At the GLLB-SC level, GeO [Imm2] shows a calculated smallest direct gap of 4.027 eV.
According to PBEsol, TaV₄Ga₃ [Immm] has a density of states within about 0.2 eV of the Fermi level of 0.669 states/eV per atom.
According to PET-OMat-S (machine-learned potential), an Al substitutional on Hg (Al(Hg)) (site 2 of 2) in Hg₃ZnSe₄ [I4̄2m] (1/12 substitution) has a substitution energy of -1.4 eV.
At the HSE06 level, the (101) SrGa₆ surface [P4/nbm] (11.9 Å thick film) (remark: doubtful: the cells may differ in a second way, such as a distortion that only some of them made, so their differences needn't come from the stated change) shows a work function of 3.6 eV.
According to r2SCAN+rVV10, Br substituting for S (next to 2 Cr and 1 Sb) in CrSbS3 [Pnma] (1 in 24) (remark: doubtful: the moment doesn't fit the electron count, so bands are partly filled on this k-mesh) has a net spin moment of the cell of 24.55 μB and a largest spin moment on one atom of 2.948 μB.
According to HSE06, In2GaAlSb4 [Pm] has a calculated widest gap near the Fermi level of 0.590 eV and a calculated gap between filled and empty levels of 0.590 eV.
According to PET-OMat-S (machine-learned potential), a neutral monovacancy (V(Ni)) in nickel (27 atoms per supercell, pure elements as reference) has a formation energy of 1.6 eV. Experiment gives Ni (Fm-3m) a vacancy formation energy of 1.65 eV (monovacancy, trapping model analysis, positron annihilation).
At the r2SCAN level, TlHF₂ [C2/m] shows a volume of 19 Å³/atom.
According to SOGGA, a Cl substitutional on F (Cl(F)) (site 3 of 4) in NaVF₄ [P2₁/c] (1/32 substitution) (remark: doubtful: it includes the strain energy of another functional's geometry) has a substitution energy of 2.5 eV.
At the HSE06 level, a S substitutional on Se (S(Se)) in La₂RhSe [R3̄m] (1/7 substitution) (remark: doubtful: it includes the strain energy of another functional's geometry) shows a substitution energy of -0.1 eV.
According to WC, the (11-20) surface of Fe5Si [P-3m1] (7.9 Å film) has a density of states within about 0.2 eV of the Fermi level of 0.879 states/eV per atom, a spin polarisation near the Fermi level of -27.73 % and a largest spin moment on one atom of 2.544 μB.
At the PET-OMat-S (machine-learned potential) level, La₂Nb₂₅C₂₇ [R3̄m] (two widely spaced dopants) shows an interaction energy of the pair (negative for attraction) of -0.210 eV.